## In2GaAlAs4 in Cm
PBE results
volume per atom: 26.4 Å³ per atom

## Cd6SSe5 in R3
r2SCAN results
bulk modulus K: 53 GPa

## Fe2BiSb2O7 in P21
r2SCAN results
largest on-site spin moment: 4.030 μ_B

## GaAlPSb in R3m, +1.5% biaxial strain in the (10-10) plane
PBE results
volume per atom: 26.1 Å³ per atom

## FePt2Ni9 in P4/mmm, -2% uniaxial strain along [001]
PBEsol results
D(E) averaged from about 0.4 eV below to about 0.4 eV above EF: 1.293 states/eV per atom
spin polarization near the Fermi level: -54.82 %
largest on-site spin moment: 2.841 μ_B

## vacancy-ordered double perovskite Cs2PbCl6 in Fm-3m
HSE06@PBE results
calculated E_gap: 2.55 eV

## zinc-blende AlAs, -3% axial strain in the [111] direction
WC results
calculated E_gap: 1.13 eV
lab value: unstrained AlAs (F-43m): band gap 2.2 eV (298 K)

## Cu3Mn3AsSb2 in P3m1
PBEsol results
calculated E_gap: 0.00 eV

## B2 CoFe
r2SCAN+rVV10 results
D(E) averaged from about 0.2 eV below to about 0.2 eV above EF: 0.336 states/eV per atom
mean carrier speed at the Fermi energy: 6.764 10⁵ m/s
spin polarization near the Fermi level: -21.81 %
largest on-site spin moment: 3.038 μ_B
lab value: ordered moment 3 μB (B2, for Fe, ordered alloy, approximate value, polarised neutron diffraction)

## Pt2PdNiSi4 in Pm, at 5 GPa
LDA results
D(E) averaged from about 0.2 eV below to about 0.2 eV above EF: 0.287 states/eV per atom

## Sn2PbSiGe4 in Pm
r2SCAN results
formation energy from the elements: 0.15 eV per atom

## Ga2Al3NP4 in Cm, -1.5% isotropic strain within the (100) plane
HSE06@PBE results
calculated direct gap Eg,dir: 1.948 eV

## ordered Ta0.25Nb0.75Co2 in R3m
PBEsol results
D(E) averaged from about 0.4 eV below to about 0.4 eV above EF: 1.535 states/eV per atom
spin polarization near the Fermi level: -8.23 %
largest on-site spin moment: 0.356 μ_B

## ordered Sn0.25Si0.25Ge0.5 in R-3m, +1.5% isotropic strain within the (0001) plane
PBE results
a-axis length: 4.211 Å
cell parameter along the c axis: 41.31 Å
density: 4.588 g cm⁻³
mean NN distance: 2.529 Å
min. Ge–1NN distance: 2.444 Å
longest Ge–neighbour distance in the first coordination sphere: 2.675 Å

## GeSb2Te4, sheet
HSE06@PBE results
remark: doubtful
electron affinity χ: 4.53 eV

## MnCoB2 in Amm2
PET-OMat-S (machine-learned potential) results
lowest q = 0 optical phonon frequency ν_opt (minus sign if imaginary): 226.2 cm⁻¹